DFT results

When MnFeBr4 [No. 12] is calculated with r2SCAN+U+rVV10, the mean Bader effective charge Q_B of Mn is 1.35 e, the mean Bader effective charge Q_B of Fe is 1.25 e and the mean Bader effective charge Q_B of Br is -0.65 e. Measurements on TiO2 (I41/amd) find a hole mass of 0.8 m_e (anatase). When anatase titanium dioxide [No. 141] is calculated with r²SCAN, the effective mass of holes in the a–b plane is 2.2 mₑ and the hole effective mass along the c axis is 1.2 mₑ. When Zr3N2 [No. 71] is calculated with r²SCAN, the reflectance at 450 nm is 53 %, the reflectance at 550 nm is 56 %, the reflectance at 633 nm is 58 % and the reflectance at 650 nm is 57 %. We ran r2SCAN+rVV10 shifted to the HSE06 gap on Rb4CeTb3S8 [No. 166] (remark: 4f levels left out) and found that its energy at which direct absorption first reaches 1 per micrometre is 5.22 eV, its calculated absorption edge offset above E_g is 2.40 eV, its energy at which direct absorption first reaches 10 per micrometre is 5.41 eV, its direct-transition absorption coefficient α(589 nm) is 0.00 per μm and its maximum theoretical PV efficiency for a 0.5-micrometer-thick absorber (direct absorption only) is 2.7 %. When Nb6VAl [Cmmm] is calculated with r2SCAN + spin-orbit coupling, the magnetocrystalline anisotropy constant is 0.15 MJ/m³, the anisotropy energy E_ani is 0.13 meV per magnetic atom and the spin magnetization is 0.11 T. We ran r²SCAN on Sc3MgGa2 [No. 164] and found that its free-carrier plasma energy without interband screening is 2.70 eV, its energy of the lowest-lying plasmon is 13.77 eV, its solar absorptance of an opaque sample is 45 %, its fraction of daylight transmitted by a 10-nm-thick film is 20 %, its hyperbolic bandwidth is 0.00 eV and its mean imaginary dielectric constant ε₂ due to interband transitions at wavelengths of 800 to 2500 nm is 22. We ran r2SCAN shifted to the HSE06 gap on Li2TlInS4 [No. 82] and found that its calculated absorption edge offset above E_g is 0.03 eV, its energy at which direct absorption first reaches 10 per micrometre is 3.15 eV, its direct-transition absorption coefficient α(589 nm) is 0.00 per μm and its maximum theoretical PV efficiency for a 0.5-micrometer-thick absorber (direct absorption only) is 10.5 %. We ran r²SCAN on ErRhSn [P-62m] and found that its K_0 is 121 GPa. When Tl3LaPu2S6 [C2/m] is calculated with r2SCAN+rVV10 shifted to the HSE06 gap, the calculated absorption edge offset above E_g is 0.09 eV, the energy at which direct absorption first reaches 10 per micrometre is 3.82 eV, the direct-transition absorption coefficient α(589 nm) is 0.00 per μm and the maximum theoretical PV efficiency for a 0.5-micrometer-thick absorber (direct absorption only) is 7.3 %. We ran r²SCAN on Sr2ZrIr4Ge3 [No. 115] and found that its wavelength at the reflectance minimum is 530 nm and its reflectance at the dip minimum is 37 %. We ran r²SCAN on LaFe2Al2B [No. 123] and found that its Im ε_inter at ħω = 3 eV is 11 and its Im ε_inter at ħω = 5 eV is 8.6. We ran r²SCAN on Sc3Ru2Ag [P4/mmm] and found that its free-carrier plasma energy without interband screening is 4.58 eV, its lowest of the three principal unscreened plasma energies is 3.62 eV, its energy of the lowest-lying plasmon is 11.46 eV, its plasmonic quality factor −ε_1/ε_2 at 633 nm is 0.04, its solar absorptance of an opaque sample is 42 % and its fraction of daylight transmitted by a 10-nm-thick film is 34 %.